Task: estimate the PET-OMAD-S (machine-learned potential) result for Si7C5Ge2 (I-4m2).
Answer: bulk modulus 158 GPa

Task: estimate the DFT-r2SCAN result for substitutional Ni on the Cu site in barium copper cadmium sulfide (Ba2Cu2Cd2S5) (C2/m) (1 of 6 replaced).
Answer: substitution energy 0.42 eV

Task: estimate the DFT-PBEsol result for the (001) face of Mg-Tb-Ni compound MgTbNi (Cmcm) (film thickness 9.9 Å).
Answer: mean distance to the nearest neighbour 2.612 Å, distance between the film's outermost nuclei 8.149 Å and shortest distance between two atoms 2.428 Å

Task: estimate the DFT-HSE06 result for the (101) face of Mg-Pt compound Mg5Pt3 (I4/mcm) (film thickness 4.7 Å).
Answer: computed band gap 0.00 eV

Task: estimate the DFT-r2SCAN result for a neutral vacant N site (site 1 of 3) in Hf6CN5 (P2/m) (24-atom simulation cell).
Answer: mean outward shift of the defect site's first shell of neighbours 0.025 Å and largest shift of a host atom 0.067 Å

Q: What does r2SCAN+SOC give for the (010) face of Sc-Pt-Ga-Al compound ScPtGaAl (Cmc2_1) (film thickness 9.7 Å)?
A: The computed band gap is 0.00 eV.

Q: What does DFT-PBEsol give for scandium thallium indium selenide (Sc4Tl3InSe8) (R-3m)?
A: The elastic constant C44 is 32.76 GPa, the highest zone-centre vibration of the computed cell is 265.7 cm⁻¹, the energy of mixing from ScInSe2 and ScTlSe2 in the R-3m structure is 0.753 meV/atom, the Poisson's ratio (Hill average) is 0.256, the longitudinal speed of sound in a polycrystal is 3.689 km/s and the transverse speed of sound in a polycrystal is 2.113 km/s.

Q: What does DFT-r2SCAN give for a neutral vacant Ti site in titanium niobium silicide (TiNbSi4) (C2/m) (36-atom simulation cell)?
A: The mean outward shift of the defect site's first shell of neighbours is -0.095 Å and the largest shift of a host atom is 0.164 Å.

Task: estimate the HISS result for iron scandium germanide (FeSc2Ge2) (Immm).
Answer: density of states within about 0.4 eV of the Fermi level 0.363 states/eV per atom, spin polarisation near the Fermi level 26.37 % and largest spin moment on one atom 2.778 μB

Task: estimate the PET-OMat-S (machine-learned potential) result for substitutional Mg on the In site in indium gallium antimonide (InGa2Sb3) (C2) (1 of 6 replaced) (remark: doubtful).
Answer: substitution energy -0.30 eV

Q: What does DFT-PBEsol give for a neutral Zr vacancy (17-fold site) in Zr5Sn3S (P63/mcm) (36-atom cell)?
A: The density of states within about 0.4 eV of the Fermi level is 0.509 states/eV per atom.

Q: What does DFT-HSE06 give for a neutral Li interstitial in strontium tin fluoride (SrSnF6) (P312) (24-atom simulation cell)?
A: The computed widest gap near the Fermi level is 7.165 eV and the computed gap between filled and empty levels is 0.000 eV.

Task: estimate the DFT-r2SCAN result for the (100) face of hafnium ruthenium silicide (HfRuSi) (Pnma) (film thickness 15.9 Å).
Answer: density of states within about 0.2 eV of the Fermi level 0.519 states/eV per atom

Q: What does PET-OMat-S+D3(BJ) (machine-learned potential) give for a neutral As-on-In antisite (site 5 of 6) in In6N4PAs (P3m1) (pure-element reservoirs, 36-atom supercell)?
A: The defect formation energy is 1.93 eV.

Q: What does HISS give for the (100) face of SrAgTeF (P4/nmm) (film thickness 4.3 Å)?
A: The electron affinity is 2.76 eV.

Q: What does DFT-PBEsol give for a (11-20) film of tantalum niobium carbide (Ta2Nb2C3) (thickness t ≈ 8 Å (ordered-cell indices))?
A: The density of states within about 0.2 eV of the Fermi level is 0.593 states/eV per atom.

Q: What does DFT-r2SCAN give for substitutional In on the Sn site (next to 1 Bi and 5 Sb) in tin bismuth antimonide (Sn5BiSb4) (Fmmm) (1 of 15 replaced)?
A: The substitution energy is -0.21 eV.

Task: estimate the r2SCAN+D3(BJ)-ATM+SOC result for ordered Cd0.75Zn0.25S0.25Te0.75 (R3m).
Answer: mean electron mass 0.10 electron masses

Task: estimate the DFT-r2SCAN result for Se substituting for O (next to 2 Ta) in Sr2TaNb4O9 (P4/mmm) (1 in 18).
Answer: lattice constant a 4.234 Å, lattice constant c 12.08 Å, mean distance from the doped site to its 2 nearest neighbours 2.517 Å and change in volume per atom 4.477 %

Task: estimate the MS0 result for substitutional Br on the Se site in HfPtS2Se2 (P-3m1) (1 of 8 replaced) (remark: doubtful: it includes the strain energy of another functional's geometry).
Answer: substitution energy 1.11 eV

Q: What does DFT-PBEsol give for a (11-20) film of nickel gold tin antimonide (NiAuSnSb) (ca. 10 Å thick, in the ordered crystal's own setting, outermost Sn sites occupied by Ge)?
A: The computed band gap is 0.00 eV.

Task: estimate the r2SCAN+SOC result for Pb substituting for In in Au6In (P4/mmm) (1 in 4).
Answer: substitution energy 1.11 eV

Task: estimate the rVV10 result for a sheet of CaS2O6 (R3) (1L).
Answer: electron affinity 2.86 eV

Task: estimate the DFT-r2SCAN result for Lu8O8H7F (R3m).
Answer: hole mass (harmonic mean over directions) 1.186 m_e and energy of mixing from LuOF and LuOH in the R-3m structure 4.460 meV/atom